Q: What does r2SCAN+U give for Ra2La2NiW2O12 (space group R-3m, No. 166)?
A: The magnetisation is 0.089 T.

In the lab, CoPt3 (Pm-3m) shows a saturation magnetisation of 0.377 T.
Q: What does r2SCAN give for CoPt3 intermetallic (space group Pmmm, No. 47)?
A: The magnetisation is 0.64 T and the spin polarisation at Fermi level is -40 %.

Task: estimate the r2SCAN+rVV10 result for Am2AtBr3 (space group P63mc, No. 186).
Answer: magnetisation 0.73 T

Q: What does r2SCAN give for La2Fe5B4 (lanthanum iron boride) (space group Fmmm, No. 69)?
A: The magnetisation is 0.42 T and the spin polarisation at Fermi level is 9 %.

Task: estimate the r2SCAN result for CsCeCu2As2 (cesium cerium copper arsenide) (space group P-3m1, No. 164).
Answer: magnetisation 0.079 T and spin polarisation at Fermi level 64 %

Q: What does r2SCAN+U give for InTiF4 (indium titanium fluoride) (space group C2/c, No. 15)?
A: The magnetisation is 0.13 T.

Task: estimate the r2SCAN result for Ca9Ga10Nb2Si6O42 (space group P1, No. 1).
Answer: magnetisation 0.028 T

Task: estimate the r2SCAN+rVV10 result for Tl2U2ZrSe6 (thallium uranium zirconium selenide) (space group C2/m, No. 12).
Answer: magnetisation 0.21 T and spin polarisation at Fermi level 100 %